{"compound": "NTi6", "space_group": "P-31m", "system": "+1.5% biaxial strain in the (0001) plane", "method": "GFN1-xTB (tight binding)", "ΔE vs. the undeformed cell [meV per atom]": 6.185, "average of the two in-plane principal stresses (tension taken as positive) [GPa]": 3.971}
{"compound": "CaGeO3 perovskite", "space_group": "Pnma", "system": "-2.25% biaxial strain in the (100) plane", "method": "DFT (PBEsol)", "ΔE vs. the undeformed cell [meV per atom]": 12.53, "average of the two in-plane principal stresses (tension taken as positive) [GPa]": -8.822}
{"compound": "O6PbTa2", "space_group": "P4/mmm", "system": "+1.5% uniaxial strain along [001]", "method": "SevenNet-l3i5+D3(BJ) (machine-learned potential)", "ΔE vs. the undeformed cell [meV per atom]": 2.694, "uniaxial stress (tension positive) [GPa]": 3.942}
{"compound": "paraelectric Al2BaO4", "system": "-1.5% uniaxial strain along [1-100]", "method": "r2SCAN+rVV10", "ΔE vs. the undeformed cell [meV per atom]": 1.189, "uniaxial stress (tension positive) [GPa]": -1.724}